Task: estimate the GLLB-SC result for Cd₂MgS₆Zn₃ in P3m1, #156.
Answer: hole effective mass (harmonic mean over directions) 0.658 m_0

Q: What does PBEsol give for bismuth scandium oxide (BiScO₃) in R3c, #161 (remark: doubtful)?
A: The hole effective mass (harmonic mean over directions) is 1.809 m_0.

Q: What does r²SCAN+D3(BJ) give for SiCl3 in R-3 (-0.8% biaxial strain in the (0001) plane)?
A: The hole effective mass (harmonic mean over directions) is 2.361 m_0, the E(ε) − E(0) is 0.540 meV atom⁻¹ and the average in-plane stress (σxx + σyy)/2 (tensile > 0) is -0.187 GPa.

Task: estimate the PBEsol result for Ta2O5 in Pbam (+2% uniaxial strain along [100], other dimensions held) (remark: doubtful).
Answer: hole effective mass (harmonic mean over directions) 4.978 m_0

Q: What does r2SCAN give for oxygen (O) in C2/m, #12 (at 4.5 GPa) (remark: doubtful)?
A: The hole effective mass (harmonic mean over directions) is 2.077 m_0.

Q: What does r2SCAN give for Pb₂Se₄SnZn in Pm, #6 (remark: doubtful)?
A: The hole effective mass (harmonic mean over directions) is 0.544 m_0.

Q: What does LAK give for CdHfO₇Si₂ in C2, #5?
A: The hole effective mass (harmonic mean over directions) is 2.508 m_0 and the median photon energy of the optical transitions is 11.57 eV.

Q: What does LDA give for C₅₀H₄₈N₆S₂ in P1̄, #2?
A: The hole effective mass (harmonic mean over directions) is 2.244 m_0.

Q: What does LDA give for Sr2ScAuO6 in Fm-3m (remark: doubtful)?
A: The hole effective mass (harmonic mean over directions) is 2.282 m_0.

Task: estimate the rev-vdW-DF2 result for BaP2O4H4 in Ccce (-1% uniaxial strain along [001]).
Answer: hole effective mass (harmonic mean over directions) 1.510 m_0, E(ε) − E(0) 0.259 meV atom⁻¹ and uniaxial stress σ (positive in tension) -0.449 GPa

Q: What does r2SCAN give for gallia (Ga₂O₃) in Pbcn, #60 (remark: doubtful)?
A: The hole effective mass (harmonic mean over directions) is 1.994 m_0.

Q: What does PBEsol give for AuO₂Sr in C2/m, #12 (-1.5% uniaxial strain along [010]) (remark: doubtful)?
A: The hole effective mass (harmonic mean over directions) is 1.339 m_0.

Q: What does SCC-DFTB+LJ (tight binding) give for C₂₀H₁₄N₄ in P1̄, #2 (at 3 GPa) (remark: doubtful)?
A: The hole effective mass (harmonic mean over directions) is 5.043 m_0.

Task: estimate the r2SCAN result for Hg₃STe₂ in C2, #5 (C2 order with 48% unlike pairs) (remark: doubtful).
Answer: hole effective mass (harmonic mean over directions) 0.572 m_0

Q: What does r²SCAN+D3(BJ) give for ClGaS in Amm2, #38 (+1.5% biaxial strain in the (001) plane)?
A: The hole effective mass (harmonic mean over directions) is 1.768 m_0, the E(ε) − E(0) is 2.404 meV atom⁻¹ and the average in-plane stress (σxx + σyy)/2 (tensile > 0) is 1.146 GPa.

Task: estimate the WC result for CsFeF6 in R-3 (remark: doubtful).
Answer: hole effective mass (harmonic mean over directions) 7.871 m_0